DFT results

Task: estimate the RPBE//rev-vdW-DF2 result for the reaction Mo((CH3)3CN)2(N(CH3)2)2* → Mo((CH3)3CN)2(N(CH3)2)* + N(CH3)2* on Mo(110) precovered with 3.4 N(CH3)2 per nm² (A = 1.75 nm²).
Answer: energy of the transition state relative to the gas-phase reactant 6.20 eV

Task: estimate the r²SCAN+rVV10//rev-vdW-DF2 result for the reaction Ru(EtCp)(dmpd)* → Ru(EtCp)* + dmpd* on Ru(0001) precovered with 1.3 dmpd per nm² (1.59 nm² cell, dmpd: 2,4-dimethylpentadienyl) (remark: the same calculation in rev-vdW-DF2 missed its lab check on clean surfaces' barriers; any barrier to entering the layer is left out; only an estimate, as no saddle converged).
Answer: energy of the transition state relative to the gas-phase reactant -0.41 eV